Simulation summary

| formula | space group | case | theory | calculated bandgap [eV] |
|---|---|---|---|---|
| cubic Cs2RbScF6 (110) | Fm-3m, No. 225 | 6.6 Å thick film | HISS+SOC | 7.95 |
| hexagonal Mg3Y3Pd2Au (10-10) | P-62m, No. 189 | 19.3 Å thick film | r²SCAN+SOC | 0.00 |
| Ta5Mo4Co | - | (110) surface slab, thickness ~9 Å, Ru replacing the outermost Co atoms | HSE | 0.00 |
| monoclinic Ag2Cr2SnS6 | C2/m, No. 12 | - | HSE | 1.92 |
| monoclinic Hf6C3N2O (100) | C2/m, No. 12 | 20.5 Å thick film | r²SCAN | 0.00 |
| monoclinic CdHgZn6Te7Se | Cm, No. 8 | - | HSEsol | 1.13 |
| monoclinic CdHg2Se3 (010) | Cc, No. 9 | 13.0 Å thick film | r²SCAN | 0.75 |
| trigonal PdNi2 (10-10) | P-3m1, No. 164 | 6.7 Å thick film | vdW-DF2 | 0.00 |